DFT results

| crystal | space group | functional | remark | enthalpy of formation [eV atom⁻¹] |
|---|---|---|---|---|
| trigonal Y3Cu3SeS5 | No. 157 | HSE06 | doubtful: it includes the strain energy of another functional's geometry | -1.3 |
| trigonal Au2ScYGe2 | No. 156 | PBEsol | - | -0.9 |
| monoclinic Ag2ZnAuLa2 | No. 8 | rMS-RPBEl | doubtful: it includes the strain energy of another functional's geometry | -0.5 |
| trigonal InNaS2 | No. 156 | WC | doubtful: it includes the strain energy of another functional's geometry | -0.8 |
| tetragonal Cu2Ni4IrCo | No. 139 | r²SCAN | - | 0.0 |
| cubic AlRhTiMg | No. 216 | r²SCAN | - | -0.6 |
| hexagonal InNb4C2P | No. 187 | PET-MAD-S 1.6 (machine-learned potential) | - | -0.7 |
| tetragonal Au3Ni | No. 123 | LDA | - | 0.0 |
| trigonal SnKAs | No. 156 | r²SCAN | - | -0.5 |
| Ta3Nb3Ir2 | Pmm2 | r²SCAN | - | -0.5 |
| tetragonal GaZr3Hf2 | No. 123 | rSCAN | doubtful: it includes the strain energy of another functional's geometry | -0.2 |
| trigonal CaCsSbBr6 | No. 149 | MS-PBEl | - | -1.5 |
| rhombohedral ordered Ga0.5Al0.5As0.75Sb0.25 | No. 160 | PBEsol | - | -0.3 |
| La10MgCd | I4/mmm | LDA | doubtful: it includes the strain energy of another functional's geometry | -0.1 |
| trigonal Ga2In2NSb3 | No. 156 | MS-B86bl | doubtful: it includes the strain energy of another functional's geometry | 0.3 |
| tetragonal Ga2S2Te | No. 109 | LDA | doubtful: it includes the strain energy of another functional's geometry | -0.6 |
| tetragonal InZn2SrSi | No. 107 | PBEsol | - | -0.3 |
| orthorhombic AgCu | No. 59 | r²SCAN | - | 0.1 |
| K2ThI6 | P-31m | r2SCAN+D3(BJ) | - | -1.8 |
| rhombohedral InSr2NaI6 | No. 146 | MACE-MPA-0 (machine-learned potential) | - | -1.5 |
| tetragonal SnPd5As | No. 123 | r²SCAN | - | -0.5 |
| orthorhombic ordered AuSn0.5Ge0.5Te2 | No. 42 | optB88-vdW | - | 0.1 |
| Ca8ZnAg3 | P422 | PET-OMat-S (machine-learned potential) | - | -0.2 |
| TaSnPtS6 | Cm | rVV10 | - | -0.7 |
| tetragonal AlZn2RbS4 | No. 121 | PBEsol | - | -0.9 |
| trigonal PtZr3Se8 | No. 164 | r2SCAN+rVV10 | doubtful: it includes the strain energy of another functional's geometry | -1.3 |
| hexagonal SrNaCO3F | No. 187 | PBEsol+D3 | doubtful: it includes the strain energy of another functional's geometry | -2.4 |
| rhombohedral AlCdPSe | No. 160 | PET-OMat-S (machine-learned potential) | - | -0.6 |
| rhombohedral ordered Mg0.25Hg0.75S0.5Se0.5 | No. 160 | HSE06 | - | -0.4 |
| Sc2InAuO6 | P-1 | PBEsol | - | -2.2 |
| cubic Y3MgN | No. 221 | optB86b-vdW | - | -0.8 |
| trigonal Bi2Ca2Sr | No. 164 | PBEsol | - | -0.9 |